DFT results

Ir$_{3}$La$_{2}$Mn (space group R$\bar{3}$m, #166), neutral Vac$_{Ir}$ center, 24-atom cell | PBEsol+DMFT | largest long-lived d-shell local moment in the paramagnetic state: 3.456 μ_B | instantaneous d-shell moment (maximum over sites): 3.649 μ_B
NiRhZn$_{2}$(110) surface (space group Fm$\bar{3}$m, #225), 8.2 Å film | PBEsol+DMFT | largest long-lived d-shell local moment in the paramagnetic state: 0.236 μ_B | instantaneous d-shell moment (maximum over sites): 1.017 μ_B | m*/m$_{band}$: 1.561
NbHfPb<sub>2</sub>O<sub>6</sub> (space group Fm-3m, no. 225) | PBEsol+DMFT | largest long-lived d-shell local moment in the paramagnetic state: 0.349 μ_B | instantaneous d-shell moment (maximum over sites): 1.458 μ_B | m*/m$_{band}$: 1.282
magnesium chromite (space group Cmcm, #63) | PBEsol+DMFT (remark: not the ground state) | largest long-lived d-shell local moment in the paramagnetic state: 2.897 μ_B | instantaneous d-shell moment (maximum over sites): 3.039 μ_B
CoHfIrSc (space group F$\bar{4}$3m, #216), neutral Ir$_{Hf}$ center, 32-atom cell | PBEsol+DMFT | largest long-lived d-shell local moment in the paramagnetic state: 0.731 μ_B | instantaneous d-shell moment (maximum over sites): 1.545 μ_B
CsCl-type MnPd, Nb$_{Pd}$ center, 1 in 16 | PBEsol+DMFT | largest long-lived d-shell local moment in the paramagnetic state: 3.979 μ_B | instantaneous d-shell moment (maximum over sites): 4.057 μ_B
α-O$_{4}$Sr$_{2}$V | PBEsol+DMFT | largest long-lived d-shell local moment in the paramagnetic state: 0.690 μ_B | instantaneous d-shell moment (maximum over sites): 1.576 μ_B | m*/m$_{band}$: 2.126
Fe$_{2}$Gd (space group Fd$\bar{3}$m, #227), neutral Fe$_{Gd}$ center, 24-atom cell | PBEsol+DMFT | largest long-lived d-shell local moment in the paramagnetic state: 2.571 μ_B | instantaneous d-shell moment (maximum over sites): 2.780 μ_B